{"compound": "trigonal YbAl2Ge2", "space_group": "P-3m1", "method": "r2SCAN", "shear modulus [GPa]": 44.3, "Young's modulus [GPa]": 109, "Poisson ratio": 0.23, "density [g/cm³]": 5.94, "hydrostatic bulk modulus [GPa]": 67.3, "universal anisotropy index": 0.25}
{"compound": "tetragonal BaIr2P2", "space_group": "I4/mmm", "method": "r2SCAN", "mean Bader charge (Ba) [e]": 1.31, "mean Bader charge (Ir) [e]": -0.37, "mean Bader charge (P) [e]": -0.28}